Relaxed structures from a DFT study of these cases:
- an O vacancy with added F near the interface of orthorhombic Hf0.5Zr0.5O2(100) on amorphous Al2O3
- an O vacancy near the interface of orthorhombic Hf0.5Zr0.5O2(100) on amorphous Al2O3

They can include metastable forms and reference structures, such as a clean host or a free molecule. Learned potentials proposed many of the starting structures, and made any amorphous part.

A periodic cell (Al54FHf25O181Zr25, charge +1), relaxed in r2SCAN:
286
Lattice="11.3069 0 0 0.0483 11.343 0 0 0 24.4208" pbc="T T T"
O 6.155 1.62 0.055
O 7.555 8.67 0.102
O 4.469 10.804 0.098
O 1.341 3.408 0.15
O 4.679 4.502 0.204
O 8.645 6.122 0.172
O 3.631 8.205 0.179
O 10.08 10.06 0.385
O 8.993 2.171 0.548
O 11.127 6.452 0.473
O 1.796 10.989 0.549
Zr 6.412 11.135 0.953
Zr 1.896 1.663 1.13
Zr 4.139 6.406 1.075
Zr 8.844 4.223 1.155
Zr 11.102 8.345 1.278
Hf 5.515 3.055 1.45
Hf 1.076 5.055 1.422
Hf 7.548 7.226 1.515
Hf 3.252 9.767 1.492
Hf 9.876 0.602 1.559
O 3.775 1.839 1.79
O 8.161 10.941 1.967
O 10.638 4.073 2.077
O 1.555 8.624 2.084
O 5.921 6.178 2.217
O 9.431 7.916 2.416
O 0.411 1.138 2.505
O 7.291 3.418 2.534
O 2.789 5.646 2.528
O 5.097 10.23 2.477
O 6.062 1.233 2.681
O 1.625 3.404 2.771
O 8.357 5.673 2.79
O 3.864 8.01 2.757
O 10.582 10.248 2.858
O 0.361 6.448 3.058
O 7.091 8.541 3.106
O 2.651 10.956 3.145
O 9.393 1.765 3.222
O 4.867 3.951 3.205
Zr 4.356 0.655 3.737
Zr 8.797 9.663 3.722
Zr 11.144 2.895 3.786
Zr 2.116 7.442 3.802
Zr 6.584 5.135 3.871
Hf 7.558 1.848 4.072
Hf 3.068 4.093 4.117
Hf 9.878 6.37 4.072
Hf 5.328 8.669 4.101
Hf 0.805 10.907 4.11
O 3.173 2.033 4.623
O 7.707 11.125 4.618
O 10.001 4.344 4.655
O 5.446 6.625 4.691
O 0.949 8.873 4.653
O 0.144 1.287 5.138
O 2.411 5.831 5.127
O 9.217 8.097 5.088
O 4.687 10.404 5.133
O 6.94 3.536 5.175
O 5.801 1.314 5.364
O 1.31 3.558 5.401
O 8.093 5.838 5.378
O 3.561 8.135 5.392
O 10.358 10.378 5.429
O 8.837 2.023 5.826
O 4.353 4.3 5.829
O 11.137 6.571 5.793
O 6.631 8.861 5.805
O 2.085 11.089 5.843
Zr 1.953 1.797 6.417
Zr 8.752 4.089 6.418
Zr 4.23 6.373 6.418
Zr 11.014 8.639 6.406
Zr 6.51 10.915 6.401
Hf 9.984 0.624 6.728
Hf 5.497 2.884 6.747
Hf 0.967 5.152 6.726
Hf 7.771 7.428 6.714
Hf 3.264 9.707 6.752
O 6.088 6.264 7.246
O 3.793 1.718 7.296
O 10.59 3.985 7.293
O 1.546 8.586 7.292
O 8.323 10.823 7.306
O 0.462 1.113 7.743
O 2.739 5.662 7.711
O 7.265 3.414 7.761
O 9.531 7.954 7.761
O 5.06 10.203 7.811
O 6.155 1.157 8.035
O 8.46 5.677 7.986
O 3.911 7.961 8.01
O 10.66 10.207 8.032
O 1.619 3.394 8.053
O 0.383 6.298 8.443
O 9.407 1.77 8.481
O 4.902 3.988 8.483
O 7.174 8.512 8.459
O 2.697 10.813 8.507
Zr 6.639 5.163 9.016
Zr 2.131 7.392 9.016
Zr 4.4 0.59 9.06
Zr 11.115 2.872 9.062
Zr 8.856 9.717 9.082
Hf 0.834 10.832 9.299
Hf 7.615 1.856 9.421
Hf 3.104 4.013 9.366
Hf 9.895 6.398 9.351
Hf 5.394 8.592 9.409
O 5.384 6.547 9.824
O 3.196 1.976 9.939
O 0.948 8.824 9.911
O 10.06 4.374 9.981
O 7.719 11.172 9.973
O 2.456 5.739 10.241
O 0.197 1.198 10.312
O 7.024 3.591 10.349
O 9.318 8.123 10.417
O 8.069 5.902 10.55
O 4.756 10.34 10.525
O 10.314 10.444 10.637
O 5.746 1.355 10.719
O 1.308 3.494 10.73
O 3.54 8.075 10.675
O 6.798 8.893 11.019
O 8.891 2.014 11.163
O 4.377 4.236 11.212
O 11.137 6.621 11.167
O 2.121 10.926 11.204
Zr 1.878 1.568 11.542
Zr 4.13 6.279 11.629
Zr 11.086 8.769 11.649
Zr 8.629 4.168 11.658
Zr 6.532 10.874 11.715
Hf 0.81 5.077 11.907
Hf 7.923 7.431 11.964
Hf 3.411 9.557 12.121
Hf 10.005 0.607 12.175
Hf 5.335 2.744 12.22
O 5.944 6.849 12.336
O 10.46 4.098 12.629
O 2.408 5.914 12.722
O 8.45 10.677 12.721
O 3.428 1.972 12.77
O 1.541 8.548 12.781
O 0.382 1.613 12.949
O 7.094 3.408 12.966
O 8.366 5.728 13.105
O 9.695 8.116 13.127
O 11.135 10.356 13.131
O 6.122 0.926 13.228
O 5.238 9.789 13.201
O 3.846 7.72 13.442
O 9.395 1.965 13.9
Al 10.944 2.951 13.918
O 1.366 3.868 13.868
Al 5.661 7.824 13.884
O 7.428 8.243 13.864
O 2.888 10.431 13.931
Al 2.138 7.174 14.002
O 4.442 3.802 14.112
Al 8.697 9.518 14.1
Al 2.903 2.925 14.182
O 0.322 6.374 14.238
Al 1.214 9.911 14.215
Al 7.891 2.735 14.368
Al 10.238 7.375 14.712
Al 7.732 5.787 14.752
O 5.971 6.096 14.756
Al 6.394 0.329 14.858
Al 4.225 9.908 15.028
Al 4.532 5.177 15.17
Al 0.867 5.003 15.265
O 2.801 5.802 15.308
O 1.578 8.379 15.293
O 7.795 10.562 15.291
O 8.061 4.163 15.413
O 10.073 9.059 15.413
O 6.968 1.825 15.516
O 10.778 3.861 15.521
O 5.322 8.518 15.498
O 2.365 2.137 15.56
O 0.814 10.961 15.678
O 9.033 6.578 15.75
O 5.05 11.305 15.813
Al 1.679 0.929 16.505
Al 9.373 4.042 16.618
O 3.273 9.819 16.567
Al 11.056 9.939 16.626
O 4.476 4.931 16.929
O 0.928 5.616 16.917
Al 6.2 8.164 16.989
Al 2.221 8.528 16.975
Al 8.252 10.322 16.985
Al 7.34 2.004 17.2
O 9.092 2.362 17.21
Al 2.801 5.6 17.234
O 7.95 8.634 17.349
O 6.717 6.479 17.364
O 9.863 10.923 17.466
Al 4.344 10.962 17.487
Al 8.63 6.871 17.719
O 7.357 0.32 17.793
O 2.791 0.579 17.84
O 0.513 1.434 17.755
Al 5.992 4.891 17.845
O 0.715 9.06 17.831
O 3.082 7.252 17.852
O 5.422 9.428 17.917
O 6.447 3.217 17.956
O 8.91 5.046 17.986
Al 10.146 1.263 18.102
O 10.409 6.957 18.483
O 2.207 4.675 18.67
Al 0.526 5.644 18.671
O 5.056 0.247 19.016
Al 1.662 1.017 19.19
Al 0.081 8.226 19.344
Al 6.9 0.101 19.495
O 5.934 5.011 19.593
O 1.365 6.94 19.625
Al 5.025 9.31 19.601
O 10.104 2.004 19.738
O 8.009 6.844 19.709
O 10.873 4.603 19.753
O 3.239 9.215 19.841
Al 9.109 5.132 19.88
Al 3.173 7.326 19.914
O 5.064 7.587 19.907
O 1.617 2.633 19.956
O 0.543 11.134 19.995
Al 2.917 3.916 20.146
O 9.875 8.902 20.13
O 8.659 0.107 20.202
O 4.381 2.887 20.216
O 6.744 1.667 20.329
O 8.134 3.708 20.323
F 3.637 5.594 20.286
Al 6.34 6.504 20.329
Al 4.451 1.129 20.425
Al 11.312 3.061 20.437
Al 6.215 3.42 20.352
O 6.414 10.04 20.403
O 2.814 0.479 20.496
Al 8.534 1.935 20.66
Al 10.223 10.598 20.655
Al 2.069 10.226 20.77
O 0.864 8.872 20.979
Al 8.926 7.713 21.122
O 9.363 5.977 21.527
O 2.366 4.27 21.92
O 2.998 7.284 21.934
O 5.016 0.368 21.981
O 7.766 8.723 22.036
O 6.466 6.286 22.067
Al 6.32 10.345 22.137
O 0.084 2.673 22.152
O 6.14 3.578 22.193
O 8.638 2.064 22.431
Al 0.287 8.101 22.447
O 10.346 10.534 22.412
O 0.452 6.332 22.459
O 2.77 10.132 22.452
Al 2.14 5.89 22.635
O 5.309 8.942 22.616
Al 1.687 2.953 22.884
O 9.873 7.966 22.88
Al 3.605 8.622 22.896
Al 3.641 0.188 23.104
Al 6.604 7.806 23.109
Al 7.143 2.532 23.295
Al 10.052 5.979 23.295
O 2.676 1.608 23.385
Al 6.022 5.019 23.368
Al 8.857 9.572 23.411
O 7.442 10.876 23.422
Al 10.103 2.439 23.455
O 9.993 4.209 23.772
Al 0.265 10.674 23.837
O 0.823 8.922 23.866
O 11.114 1.076 24.251
O 5.912 6.693 24.316
O 7.097 3.976 24.398
O 2.407 5.842 24.383

A periodic cell (Al54FHf25O181Zr25, charge +1), relaxed in r2SCAN:
286
Lattice="11.3069 0 0 0.0483 11.343 0 0 0 24.4208" pbc="T T T"
O 6.195 1.621 0.058
O 3.605 8.19 0.104
O 7.514 8.704 0.096
O 4.486 10.786 0.093
O 1.39 3.423 0.188
O 4.684 4.499 0.193
O 8.641 6.137 0.186
O 10.07 10.107 0.368
O 9.012 2.191 0.52
O 11.121 6.49 0.504
O 1.82 10.993 0.511
Zr 6.422 11.126 0.941
Zr 1.91 1.655 1.148
Zr 4.139 6.402 1.051
Zr 8.852 4.241 1.161
Zr 11.092 8.394 1.257
Hf 5.531 3.052 1.444
Hf 1.066 5.077 1.441
Hf 9.875 0.629 1.548
Hf 7.541 7.24 1.511
Hf 3.261 9.743 1.466
O 3.791 1.839 1.793
O 8.171 10.953 1.957
O 10.641 4.069 2.087
O 1.557 8.606 2.061
O 5.921 6.183 2.217
O 9.438 7.925 2.407
O 0.412 1.139 2.5
O 7.303 3.416 2.541
O 2.799 5.643 2.52
O 5.1 10.221 2.465
O 6.067 1.228 2.682
O 3.872 8.005 2.726
O 1.623 3.406 2.79
O 8.357 5.682 2.798
O 10.598 10.243 2.834
O 0.375 6.414 3.097
O 7.101 8.548 3.108
O 2.65 10.954 3.111
O 9.394 1.763 3.223
O 4.876 3.948 3.204
Zr 4.36 0.646 3.727
Zr 8.816 9.662 3.718
Zr 11.147 2.894 3.798
Zr 2.123 7.431 3.794
Zr 6.589 5.13 3.869
Hf 7.558 1.843 4.076
Hf 3.077 4.084 4.118
Hf 9.881 6.362 4.08
Hf 5.333 8.66 4.093
Hf 0.812 10.901 4.1
O 3.175 2.022 4.618
O 0.951 8.863 4.64
O 7.711 11.117 4.612
O 9.999 4.337 4.668
O 5.452 6.616 4.697
O 0.149 1.277 5.135
O 2.416 5.822 5.127
O 9.22 8.092 5.086
O 4.691 10.392 5.118
O 6.942 3.533 5.187
O 5.805 1.306 5.365
O 1.313 3.547 5.414
O 8.095 5.831 5.396
O 3.564 8.123 5.377
O 10.358 10.372 5.408
O 8.837 2.017 5.832
O 4.357 4.287 5.837
O 11.131 6.559 5.81
O 6.629 8.846 5.809
O 2.091 11.076 5.828
Zr 1.958 1.784 6.418
Zr 8.747 4.08 6.432
Zr 4.231 6.36 6.417
Zr 11.012 8.629 6.399
Zr 6.514 10.903 6.397
Hf 9.984 0.612 6.724
Hf 0.962 5.138 6.734
Hf 7.766 7.417 6.728
Hf 3.263 9.691 6.741
Hf 5.504 2.871 6.757
O 3.8 1.709 7.29
O 10.582 3.972 7.308
O 6.084 6.253 7.271
O 1.549 8.56 7.28
O 8.329 10.804 7.298
O 0.461 1.1 7.741
O 2.737 5.645 7.713
O 7.272 3.399 7.793
O 9.532 7.94 7.766
O 5.057 10.188 7.791
O 6.162 1.14 8.038
O 8.453 5.665 8.017
O 3.913 7.939 8.006
O 10.671 10.19 8.005
O 1.613 3.378 8.061
O 9.403 1.74 8.493
O 4.906 3.977 8.493
O 0.377 6.274 8.46
O 7.174 8.505 8.474
O 2.694 10.799 8.487
Zr 4.408 0.562 9.05
Zr 6.638 5.14 9.046
Zr 2.127 7.373 9.011
Zr 11.108 2.855 9.073
Zr 8.874 9.701 9.072
Hf 0.833 10.821 9.289
Hf 7.615 1.834 9.45
Hf 3.102 3.997 9.366
Hf 9.891 6.376 9.377
Hf 5.392 8.568 9.411
O 3.212 1.959 9.922
O 5.39 6.527 9.862
O 0.934 8.799 9.899
O 10.071 4.354 10.017
O 7.705 11.13 9.972
O 2.447 5.718 10.246
O 0.202 1.182 10.317
O 6.988 3.566 10.408
O 9.29 8.102 10.432
O 4.75 10.312 10.496
O 8.072 5.866 10.594
O 10.313 10.426 10.601
O 5.749 1.32 10.726
O 1.32 3.466 10.733
O 3.522 8.05 10.662
O 6.741 8.821 11.064
O 8.891 2.01 11.17
O 4.359 4.223 11.227
O 11.121 6.593 11.198
O 2.114 10.903 11.161
Zr 1.918 1.544 11.531
Zr 4.088 6.26 11.645
Zr 11.068 8.75 11.632
Zr 8.624 4.171 11.722
Zr 6.525 10.842 11.731
Hf 0.809 5.034 11.914
Hf 7.916 7.381 12.034
Hf 3.381 9.538 12.096
Hf 10.031 0.605 12.159
Hf 5.382 2.742 12.201
O 5.924 6.786 12.4
O 10.461 4.088 12.692
O 2.364 5.936 12.729
O 8.461 10.674 12.695
O 3.48 1.941 12.755
O 1.508 8.533 12.784
O 0.439 1.596 12.931
O 7.135 3.358 13.005
O 9.689 8.082 13.125
O 11.114 10.348 13.089
O 6.165 0.921 13.23
O 8.273 5.702 13.211
O 5.166 9.847 13.165
O 3.826 7.718 13.415
O 1.431 3.863 13.842
O 7.366 8.328 13.822
O 9.483 1.874 13.897
Al 11.03 2.915 13.937
Al 5.624 7.848 13.898
O 2.828 10.489 13.868
Al 2.12 7.175 14.042
O 4.444 3.813 14.11
Al 8.678 9.528 14.086
Al 2.938 2.88 14.168
Al 1.175 9.946 14.186
Al 7.988 2.651 14.357
O 0.367 6.337 14.428
Al 10.28 7.389 14.697
O 5.94 6.13 14.841
Al 6.399 0.358 14.874
Al 7.731 5.665 14.997
Al 4.16 10.06 14.982
Al 4.478 5.166 15.203
O 2.789 5.846 15.35
O 1.553 8.449 15.28
O 7.758 10.55 15.284
O 8.351 4.024 15.375
Al 1.033 4.928 15.382
O 5.203 8.641 15.443
O 10.043 9.086 15.376
O 6.997 1.845 15.526
O 2.327 2.116 15.537
O 10.978 3.709 15.587
O 0.739 11.016 15.621
O 9.083 6.632 15.691
O 4.971 0.069 15.8
Al 1.573 0.962 16.514
O 3.207 9.997 16.522
Al 10.995 9.996 16.583
Al 9.569 3.804 16.657
O 4.405 4.754 16.932
Al 2.176 8.695 16.94
O 7.297 5.64 17.014
Al 5.951 8.344 16.973
Al 8.176 10.223 16.975
Al 7.328 1.955 17.223
O 1.174 5.231 17.209
O 7.718 8.506 17.265
O 9.069 2.243 17.365
Al 2.927 5.661 17.494
Al 8.683 6.801 17.517
O 9.761 10.818 17.479
Al 4.284 11.115 17.497
O 7.254 0.24 17.738
F 5.467 6.876 17.667
O 0.374 1.362 17.782
Al 5.95 4.778 17.839
O 2.973 7.41 17.799
O 0.721 9.248 17.818
O 2.727 0.708 17.852
O 9.573 5.027 17.934
O 5.271 9.581 17.965
O 6.4 3.093 18.076
O 10.316 7.29 18.18
Al 10.036 1.088 18.375
Al 0.032 5.808 18.484
O 5.016 0.448 19.003
Al 1.582 1.141 19.176
O 3.122 5.403 19.32
Al 11.322 8.37 19.264
Al 6.803 0.172 19.436
O 1.143 6.984 19.437
O 5.844 4.983 19.595
Al 4.95 9.26 19.646
O 1.657 2.904 19.735
O 7.999 6.732 19.654
O 10.219 2.214 19.823
Al 3.013 7.267 19.781
O 3.17 9.244 19.834
O 8.864 0.26 19.892
O 10.886 4.866 19.967
O 4.954 7.555 20.004
O 0.484 11.21 19.981
Al 9.069 5.166 20.066
O 9.794 8.922 20.136
Al 3.036 3.933 20.245
O 4.423 2.878 20.328
Al 6.255 3.384 20.341
O 8.109 3.741 20.256
Al 6.281 6.477 20.308
O 6.38 10.087 20.348
O 6.847 1.634 20.415
O 2.695 0.59 20.516
Al 4.362 1.133 20.469
Al 0.101 3.278 20.472
Al 8.618 2.033 20.64
Al 2.015 10.277 20.741
Al 10.231 10.602 20.662
O 0.792 8.947 20.946
Al 8.873 7.729 21.144
O 9.237 6.025 21.645
O 2.967 7.213 21.807
O 2.493 4.33 21.944
O 4.955 0.336 21.966
O 7.702 8.739 22.01
O 6.411 6.288 22.052
Al 6.285 10.348 22.106
O 0.225 2.781 22.161
O 6.209 3.569 22.2
O 8.729 2.113 22.411
Al 0.242 8.141 22.403
O 2.744 10.128 22.415
O 10.27 10.603 22.406
O 0.421 6.379 22.452
Al 2.088 5.928 22.649
O 5.265 8.94 22.563
Al 3.561 8.583 22.799
Al 1.797 3.012 22.943
O 9.838 8.034 22.886
Al 3.612 0.156 23.13
Al 6.56 7.814 23.095
Al 7.22 2.529 23.307
Al 10.046 6.025 23.332
O 2.735 1.632 23.406
Al 10.182 2.49 23.441
Al 6.039 5.004 23.36
Al 8.826 9.61 23.402
O 7.421 10.899 23.37
O 10.038 4.247 23.791
O 0.796 8.957 23.824
Al 0.246 10.706 23.81
O 11.153 1.112 24.235
O 5.92 6.694 24.316
O 7.113 3.982 24.414
O 2.387 5.855 24.379

A periodic cell (Al54FHf25O181Zr25, net moment 1 μB), relaxed in r2SCAN:
286
Lattice="11.3069 0 0 0.0483 11.343 0 0 0 24.4208" pbc="T T T"
O 6.194 1.609 0.095
O 7.103 3.986 0.055
O 3.593 8.201 0.101
O 7.474 8.745 0.132
O 4.472 10.793 0.092
O 1.389 3.435 0.185
O 4.677 4.498 0.217
O 8.62 6.143 0.223
O 10.057 10.138 0.37
O 8.95 2.187 0.486
O 1.807 11.011 0.515
O 11.123 6.507 0.555
Zr 6.413 11.105 0.945
Zr 1.902 1.672 1.147
Zr 4.124 6.407 1.051
Zr 8.842 4.266 1.187
Zr 11.081 8.399 1.24
Hf 1.061 5.093 1.436
Hf 9.86 0.647 1.548
Hf 5.529 3.055 1.459
Hf 7.518 7.24 1.517
Hf 3.243 9.747 1.459
O 3.782 1.836 1.799
O 8.163 10.966 1.966
O 10.64 4.054 2.088
O 1.54 8.609 2.065
O 5.911 6.17 2.238
O 9.436 7.937 2.421
O 0.403 1.149 2.5
O 2.794 5.648 2.53
O 5.083 10.22 2.463
O 7.298 3.417 2.57
O 6.058 1.224 2.699
O 3.86 8.009 2.723
O 1.624 3.408 2.788
O 8.348 5.689 2.818
O 10.584 10.268 2.833
O 0.378 6.391 3.131
O 7.091 8.556 3.119
O 2.638 10.953 3.115
O 9.383 1.777 3.219
O 4.868 3.938 3.223
Zr 4.347 0.651 3.723
Zr 8.81 9.669 3.713
Zr 11.145 2.904 3.795
Zr 2.111 7.435 3.793
Zr 6.577 5.137 3.88
Hf 7.547 1.85 4.08
Hf 3.067 4.093 4.119
Hf 9.875 6.376 4.082
Hf 5.319 8.665 4.09
Hf 0.802 10.908 4.094
O 3.163 2.026 4.619
O 0.935 8.867 4.639
O 7.707 11.123 4.618
O 9.991 4.344 4.668
O 5.435 6.627 4.704
O 0.141 1.283 5.133
O 2.41 5.831 5.139
O 9.209 8.103 5.094
O 4.682 10.398 5.117
O 6.934 3.537 5.202
O 5.795 1.311 5.367
O 1.306 3.556 5.409
O 8.087 5.838 5.393
O 3.549 8.133 5.374
O 10.351 10.379 5.407
O 8.833 2.023 5.831
O 4.347 4.293 5.843
O 11.118 6.567 5.822
O 6.614 8.852 5.809
O 2.081 11.081 5.827
Zr 1.954 1.791 6.411
Zr 8.746 4.091 6.425
Zr 4.226 6.371 6.416
Zr 11.006 8.638 6.398
Zr 6.509 10.908 6.39
Hf 9.979 0.619 6.718
Hf 0.961 5.148 6.731
Hf 7.762 7.427 6.719
Hf 3.258 9.7 6.737
Hf 5.5 2.879 6.753
O 3.795 1.71 7.281
O 10.585 3.976 7.298
O 6.082 6.252 7.26
O 1.542 8.57 7.282
O 8.324 10.81 7.294
O 0.457 1.107 7.736
O 2.738 5.65 7.723
O 7.271 3.405 7.793
O 9.529 7.948 7.764
O 5.052 10.197 7.789
O 6.158 1.149 8.032
O 8.454 5.673 7.995
O 3.907 7.951 7.996
O 10.663 10.198 8.006
O 1.615 3.384 8.051
O 9.403 1.748 8.485
O 4.902 3.977 8.492
O 0.379 6.282 8.457
O 7.171 8.511 8.461
O 2.689 10.807 8.483
Zr 4.402 0.574 9.042
Zr 6.63 5.155 9.029
Zr 2.13 7.384 9.011
Zr 11.112 2.858 9.059
Zr 8.861 9.712 9.069
Hf 0.829 10.825 9.285
Hf 7.612 1.847 9.433
Hf 3.097 4.014 9.361
Hf 9.887 6.389 9.356
Hf 5.389 8.586 9.402
O 5.379 6.541 9.836
O 3.204 1.97 9.907
O 0.934 8.806 9.897
O 10.053 4.358 9.979
O 7.711 11.157 9.959
O 0.203 1.187 10.307
O 2.431 5.729 10.252
O 6.979 3.573 10.402
O 9.292 8.11 10.416
O 4.743 10.332 10.485
O 8.063 5.879 10.55
O 10.315 10.427 10.599
O 5.741 1.334 10.718
O 1.318 3.474 10.719
O 3.528 8.07 10.66
O 6.736 8.865 11.036
O 8.89 2.015 11.158
O 4.351 4.234 11.218
O 11.121 6.594 11.19
O 2.114 10.913 11.159
Zr 1.923 1.553 11.521
Zr 4.121 6.284 11.633
Zr 11.072 8.747 11.63
Zr 8.65 4.174 11.669
Zr 6.519 10.867 11.72
Hf 0.849 5.057 11.902
Hf 7.877 7.412 11.972
Hf 10.026 0.595 12.149
Hf 3.397 9.568 12.1
Hf 5.4 2.772 12.18
O 5.926 6.746 12.396
O 10.489 4.086 12.644
O 3.501 1.939 12.733
O 2.395 5.958 12.732
O 8.461 10.662 12.686
O 1.51 8.529 12.789
O 0.439 1.575 12.916
O 7.134 3.433 12.995
O 8.343 5.714 13.113
O 9.672 8.086 13.104
O 11.109 10.34 13.09
O 6.265 0.986 13.22
O 5.148 9.985 13.162
O 3.861 7.75 13.422
O 1.458 3.858 13.806
O 7.347 8.31 13.789
O 9.472 1.895 13.862
Al 11.041 2.911 13.885
Al 5.651 7.714 13.941
O 2.815 10.486 13.872
Al 2.148 7.18 14.048
O 4.468 3.787 14.125
Al 8.676 9.503 14.068
Al 2.953 2.865 14.155
Al 1.173 9.928 14.19
Al 7.954 2.633 14.316
O 0.363 6.325 14.428
Al 10.259 7.364 14.662
Al 6.414 0.338 14.848
Al 7.754 5.628 14.79
O 5.989 6.074 14.907
Al 4.178 10.052 14.96
Al 4.508 5.125 15.234
O 2.816 5.823 15.344
O 1.577 8.432 15.288
O 7.771 10.523 15.276
O 8.306 4.03 15.355
Al 1.047 4.911 15.367
O 5.233 8.625 15.424
O 10.057 9.046 15.374
O 7.023 1.815 15.52
O 2.327 2.092 15.51
O 10.994 3.678 15.523
O 8.981 6.639 15.604
O 0.734 10.992 15.626
O 4.991 0.059 15.787
Al 1.577 0.944 16.502
O 3.224 9.994 16.505
Al 9.589 3.76 16.577
Al 11.016 9.948 16.593
Al 2.215 8.679 16.949
O 4.407 4.737 16.966
Al 5.971 8.342 16.963
Al 8.197 10.202 16.968
Al 7.346 1.92 17.212
O 1.175 5.217 17.193
O 9.085 2.226 17.34
O 7.344 5.589 17.284
O 7.743 8.479 17.25
Al 8.768 6.795 17.433
Al 2.915 5.659 17.494
O 9.782 10.791 17.476
Al 4.288 11.108 17.485
F 5.621 6.816 17.629
O 7.27 0.209 17.738
O 9.655 5.072 17.705
O 2.731 0.709 17.845
O 0.379 1.371 17.763
O 3.044 7.397 17.777
O 0.755 9.227 17.83
Al 5.9 4.676 17.939
O 6.389 3.029 18.049
O 5.282 9.561 17.959
O 10.312 7.325 18.148
Al 10.05 1.071 18.37
Al 11.301 5.803 18.462
O 5.02 0.434 18.995
Al 1.576 1.149 19.163
O 3.119 5.384 19.314
Al 11.336 8.341 19.283
Al 6.806 0.154 19.437
O 1.111 6.944 19.435
Al 4.948 9.231 19.638
O 1.635 2.918 19.734
O 5.819 4.929 19.677
O 10.209 2.196 19.814
O 7.995 6.706 19.809
Al 2.968 7.25 19.751
O 3.168 9.236 19.823
O 8.859 0.236 19.893
O 10.77 4.865 19.948
O 4.95 7.524 19.972
O 0.475 11.212 19.953
O 9.796 8.888 20.174
O 8.093 3.729 20.298
Al 3.027 3.928 20.257
Al 9.012 5.182 20.294
O 6.374 10.067 20.346
O 6.845 1.614 20.427
O 4.411 2.861 20.373
Al 6.257 6.451 20.356
O 2.684 0.591 20.5
Al 4.355 1.113 20.459
Al 0.065 3.298 20.451
Al 6.247 3.356 20.474
Al 8.618 2.01 20.643
Al 2.01 10.276 20.727
Al 10.24 10.582 20.662
O 0.793 8.961 20.954
Al 8.866 7.727 21.214
O 9.201 6.037 21.809
O 2.956 7.22 21.803
O 2.488 4.344 21.947
O 4.945 0.326 21.959
O 6.339 6.272 22.1
O 7.685 8.74 22.053
Al 6.278 10.342 22.104
O 0.212 2.814 22.151
O 6.234 3.529 22.287
O 8.752 2.115 22.408
Al 0.241 8.155 22.412
O 2.738 10.139 22.405
O 10.271 10.632 22.406
O 0.412 6.396 22.477
O 5.248 8.94 22.56
Al 2.077 5.943 22.657
Al 3.541 8.589 22.794
Al 1.788 3.025 22.936
O 9.841 8.078 22.939
Al 3.605 0.163 23.125
Al 6.529 7.817 23.122
O 2.721 1.638 23.396
Al 7.295 2.505 23.407
Al 10.189 2.51 23.44
Al 6.03 4.987 23.409
Al 10.062 6.048 23.422
Al 8.812 9.632 23.421
O 7.413 10.92 23.362
O 10.048 4.254 23.839
O 0.799 8.984 23.827
Al 0.235 10.727 23.81
O 11.145 1.14 24.246
O 2.391 5.863 24.383
O 5.915 6.716 24.362
